Simulation summary

| formula | case | theory | remark | result |
|---|---|---|---|---|
| decomposition of *CCHCHCHC to *CHCHCHC and *C on N-modified Ru(0001) (N adatom coverage 3.9 nm⁻²) | supercell area of 1.02 nm² | rev-vdW-DF2 | not checked against measurements; the layer rearranges into a higher form than its reference, and a lower one may exist; the search may have missed a lower arrangement of the layer | reaction energy at infinite separation of the adsorbed species 1.09 eV |
| non-crystalline SiCN hydrogenated to 39 at.% H (cell formula Si₃₆N₂₂C₂₈H₅₄) | reaction Si-C + CH3OH → Si-OCH3 + H-C of one molecule with one Si-C bond, representative scissile bond of 1.89 Å, attacked Si center bearing 3 N and 1 C, departing C bearing 2 H and 2 Si, angled 107°, 110° and 115° from that bond | r²SCAN on r²SCAN+rVV10 geometries | not checked against measurements; the glass is a bond-switching model | energy of the molecular precursor state relative to the gas-phase molecule plus the empty glass -0.27 eV |
| (11-25) twin boundary in TaN of WC structure type | - | DFT-PBEsol | not checked against measurements | grain-boundary energy, γ_GB 3.006 J m⁻² |
| a-SiO₂ with 4.1 surface OH sites per nm² | band of the O-H stretch of hydrogen-bonded OH bonded to Si (2 modes per cell) at the reacting site after the step O-H* + Si(nPr)(OMe)3 → O-Si(nPr)(OMe)2* + MeOH, 1.5 nm² surface cell | r²SCAN+rVV10 | not checked against measurements; one small patch, and a learned potential made the glass; the product may have lower forms | surface-normal component of the infrared intensity per cell 400 km/mol |